Simulation summary

Calculations on LaYTiO5 in P21/m, #11 with HSE06 yield a calculated least direct gap of 5.28 eV.
With HSE06, we obtain for MgZnGaS3Cl in Pc a calculated least direct gap of 2.65 eV and a density of 3.12 g/cm³.
Calculations on LiAgZnGeO4 in Pc with HSE06 yield a calculated least direct gap of 3.09 eV, a calculated band gap with spin-orbit coupling of 2.61 eV, a density of 5.31 g/cm³ and an energy above competing phases of 17 meV/atom.
Calculations on Ag2In2TeS3 in C2, #5 with r²SCAN+rVV10 yield a calculated least direct gap of 0.73 eV.